Computed values

| formula | space group | method | result |
|---|---|---|---|
| D023-Ga3Zr | - | r²SCAN | spin polarization of the current (negative for minority spin) 0.0 %; minimum plasma frequency over all directions 3.68 eV; highest Drude plasma frequency along any direction 5.43 eV; ρλ figure of merit 18.8 10⁻¹⁶ Ω m²; resistivity × electron MFP, best axis 15.6 10⁻¹⁶ Ω m²; highest ρλ among the transport axes 31.6 10⁻¹⁶ Ω m² |
| Ba2Mo3As3 | P-6m2 | r2SCAN+rVV10 | spin polarization of the current (negative for minority spin) 0.0 %; root-mean-square Fermi speed ⟨v_F²⟩^(1/2) 4.88 10⁵ m/s; minimum plasma frequency over all directions 0.94 eV; ρλ figure of merit 80.6 10⁻¹⁶ Ω m²; resistivity × electron MFP, best axis 35.4 10⁻¹⁶ Ω m²; highest ρλ among the transport axes 222.9 10⁻¹⁶ Ω m² |
| Mo3ScC3 | Pm-3m | r²SCAN | spin polarization of the current (negative for minority spin) 0.0 %; minimum plasma frequency over all directions 4.17 eV; highest Drude plasma frequency along any direction 4.17 eV; average product of resistivity and electron mean free path (ρ × λ) 14.2 10⁻¹⁶ Ω m²; resistivity × electron MFP, best axis 14.2 10⁻¹⁶ Ω m²; highest ρλ among the transport axes 14.2 10⁻¹⁶ Ω m² |
| Li2LaTa2O7 | I4/mmm | r²SCAN | spin polarization of the current (negative for minority spin) 0.0 %; minimum plasma frequency over all directions 0.13 eV; highest Drude plasma frequency along any direction 3.18 eV; ρλ figure of merit 39.5 10⁻¹⁶ Ω m²; resistivity × electron MFP, best axis 26.3 10⁻¹⁶ Ω m²; root-mean-square Fermi speed ⟨v_F²⟩^(1/2) 5.39 10⁵ m/s |
| La3Ca2Ge3 | P63/mcm | r2SCAN+rVV10 | spin polarization of the current (negative for minority spin) 35 %; root-mean-square Fermi speed ⟨v_F²⟩^(1/2) 3.38 10⁵ m/s; minimum plasma frequency over all directions 1.17 eV; ρλ figure of merit 116.8 10⁻¹⁶ Ω m²; resistivity × electron MFP, best axis 112.2 10⁻¹⁶ Ω m²; highest ρλ among the transport axes 119.2 10⁻¹⁶ Ω m² |
| Sn3Zr5 | P63/mcm | r2SCAN+rVV10 | spin polarization of the current (negative for minority spin) 0.0 %; root-mean-square Fermi speed ⟨v_F²⟩^(1/2) 3.45 10⁵ m/s; minimum plasma frequency over all directions 2.11 eV; ρλ figure of merit 29.3 10⁻¹⁶ Ω m²; resistivity × electron MFP, best axis 20.0 10⁻¹⁶ Ω m²; highest ρλ among the transport axes 38.2 10⁻¹⁶ Ω m² |
| hexagonal titanium diboride | - | r²SCAN | spin polarization of the current (negative for minority spin) 0.0 % |
| Nb4TaTe4 | P-1 | r²SCAN | spin polarization of the current (negative for minority spin) 0.0 %; minimum plasma frequency over all directions 1.32 eV; highest Drude plasma frequency along any direction 1.89 eV; ρλ figure of merit 48.9 10⁻¹⁶ Ω m²; resistivity × electron MFP, best axis 39.5 10⁻¹⁶ Ω m²; highest ρλ among the transport axes 69.7 10⁻¹⁶ Ω m² |
| Cd6Cs2As5 | Imm2 | r²SCAN | spin polarization of the current (negative for minority spin) 0.0 %; minimum plasma frequency over all directions 0.17 eV; highest Drude plasma frequency along any direction 4.01 eV; ρλ figure of merit 56.1 10⁻¹⁶ Ω m²; resistivity × electron MFP, best axis 20.9 10⁻¹⁶ Ω m²; root-mean-square Fermi speed ⟨v_F²⟩^(1/2) 5.75 10⁵ m/s |
| Mo2NbTi | Fm-3m | r²SCAN | spin polarization of the current (negative for minority spin) 0.0 %; minimum plasma frequency over all directions 7.70 eV; highest Drude plasma frequency along any direction 7.70 eV; ρλ figure of merit 5.2 10⁻¹⁶ Ω m²; resistivity × electron MFP, best axis 5.2 10⁻¹⁶ Ω m²; highest ρλ among the transport axes 5.2 10⁻¹⁶ Ω m² |
| Zr3Te | I-4 | r²SCAN | spin polarization of the current (negative for minority spin) 0.0 %; minimum plasma frequency over all directions 1.23 eV; highest Drude plasma frequency along any direction 1.47 eV; ρλ figure of merit 43.6 10⁻¹⁶ Ω m²; resistivity × electron MFP, best axis 40.1 10⁻¹⁶ Ω m²; highest ρλ among the transport axes 52.9 10⁻¹⁶ Ω m² |
| Ni3P-type Ta3Ge | - | r²SCAN | spin polarization of the current (negative for minority spin) 0.0 %; minimum plasma frequency over all directions 1.41 eV; highest Drude plasma frequency along any direction 1.77 eV; ρλ figure of merit 34.4 10⁻¹⁶ Ω m²; resistivity × electron MFP, best axis 31.5 10⁻¹⁶ Ω m²; highest ρλ among the transport axes 42.1 10⁻¹⁶ Ω m² |
| NaCa3N | P3m1 | GGA-PBEsol | spin polarization of the current (negative for minority spin) 0.0 % |
| PdBe | P213 | r²SCAN | spin polarization of the current (negative for minority spin) 0.0 %; minimum plasma frequency over all directions 4.65 eV; highest Drude plasma frequency along any direction 4.65 eV; ρλ figure of merit 13.3 10⁻¹⁶ Ω m²; resistivity × electron MFP, best axis 13.3 10⁻¹⁶ Ω m²; highest ρλ among the transport axes 13.3 10⁻¹⁶ Ω m² |
| SnMn3H | Pm-3m | r²SCAN | spin polarization of the current (negative for minority spin) 0.0 %; minimum plasma frequency over all directions 3.14 eV; highest Drude plasma frequency along any direction 3.14 eV; ρλ figure of merit 21.5 10⁻¹⁶ Ω m²; resistivity × electron MFP, best axis 21.5 10⁻¹⁶ Ω m²; highest ρλ among the transport axes 21.5 10⁻¹⁶ Ω m² |
| SnNbS2 | P63/mmc | r²SCAN | spin polarization of the current (negative for minority spin) 0.0 %; minimum plasma frequency over all directions 2.20 eV; highest Drude plasma frequency along any direction 4.97 eV; ρλ figure of merit 24.3 10⁻¹⁶ Ω m²; resistivity × electron MFP, best axis 18.3 10⁻¹⁶ Ω m²; highest ρλ among the transport axes 71.5 10⁻¹⁶ Ω m² |
| Ru2LiSi | Fm-3m | r²SCAN | spin polarization of the current (negative for minority spin) 0.0 %; minimum plasma frequency over all directions 8.69 eV; highest Drude plasma frequency along any direction 8.69 eV; ρλ figure of merit 4.3 10⁻¹⁶ Ω m²; resistivity × electron MFP, best axis 4.3 10⁻¹⁶ Ω m²; highest ρλ among the transport axes 4.3 10⁻¹⁶ Ω m² |
| AlAuTi | P63/mmc | r²SCAN | spin polarization of the current (negative for minority spin) 0.0 %; minimum plasma frequency over all directions 2.21 eV; highest Drude plasma frequency along any direction 3.76 eV; ρλ figure of merit 20.5 10⁻¹⁶ Ω m²; resistivity × electron MFP, best axis 12.3 10⁻¹⁶ Ω m²; highest ρλ among the transport axes 30.7 10⁻¹⁶ Ω m² |
| Al2GaAg2 | I4/mmm | r2SCAN+rVV10 | spin polarization of the current (negative for minority spin) 0.0 %; root-mean-square Fermi speed ⟨v_F²⟩^(1/2) 12.46 10⁵ m/s; minimum plasma frequency over all directions 7.40 eV; ρλ figure of merit 8.0 10⁻¹⁶ Ω m²; resistivity × electron MFP, best axis 7.0 10⁻¹⁶ Ω m²; highest ρλ among the transport axes 11.2 10⁻¹⁶ Ω m² |
| KAu2Cd3Sb | P4/nmm | r2SCAN+rVV10 | spin polarization of the current (negative for minority spin) 0.0 %; plasma frequency anisotropy (ω_p,max − ω_p,min) 3.73 eV |
| Mo3Cs2As3 | P-6m2 | r2SCAN+rVV10 | spin polarization of the current (negative for minority spin) 0.0 %; Fermi velocity v_F 2.64 10⁵ m/s; minimum plasma frequency over all directions 0.61 eV; ρλ figure of merit 65.2 10⁻¹⁶ Ω m²; resistivity × electron MFP, best axis 27.6 10⁻¹⁶ Ω m²; highest ρλ among the transport axes 205.5 10⁻¹⁶ Ω m² |
| Rh7Y3Si2 | R-3m | r2SCAN+rVV10 | spin polarization of the current (negative for minority spin) 0.0 %; root-mean-square Fermi speed ⟨v_F²⟩^(1/2) 2.27 10⁵ m/s; minimum plasma frequency over all directions 2.23 eV; ρλ figure of merit 19.2 10⁻¹⁶ Ω m²; resistivity × electron MFP, best axis 13.1 10⁻¹⁶ Ω m²; highest ρλ among the transport axes 24.9 10⁻¹⁶ Ω m² |
| BeFe2Si | P4/mmm | r²SCAN | spin polarization of the current (negative for minority spin) 0.0 %; minimum plasma frequency over all directions 4.75 eV; highest Drude plasma frequency along any direction 6.49 eV; ρλ figure of merit 7.8 10⁻¹⁶ Ω m²; resistivity × electron MFP, best axis 5.4 10⁻¹⁶ Ω m²; highest ρλ among the transport axes 10.0 10⁻¹⁶ Ω m² |
| Bi5AuNa4 | P4/mmm | r2SCAN+rVV10 | spin polarization of the current (negative for minority spin) 0.0 %; root-mean-square Fermi speed ⟨v_F²⟩^(1/2) 10.65 10⁵ m/s; minimum plasma frequency over all directions 1.79 eV; ρλ figure of merit 14.1 10⁻¹⁶ Ω m²; resistivity × electron MFP, best axis 9.9 10⁻¹⁶ Ω m²; highest ρλ among the transport axes 91.6 10⁻¹⁶ Ω m² |